First-principles data

r2SCAN molecular dynamics run on pristine copper (110) surface, recoil ejection of Cu from the surface, cell 0.72 nm², 0 K, top Cu atom (the highest in the slab, 7 Cu-Cu bonds to the surface) recoiling with 10.89 eV at 50° from the outward normal, azimuth random and open, single trajectory (remark: may be off, as the trajectory didn't conserve energy well) finished: copper height increase Δh at 13.96 fs = 0.51 Å, copper height increase Δh at 28.53 fs = 1.03 Å, copper height increase Δh at 43.4 fs = 1.52 Å, copper height increase Δh at 60.38 fs = 2.03 Å, copper height increase Δh at 79.55 fs = 2.53 Å, copper height increase Δh at 103.18 fs = 3.03 Å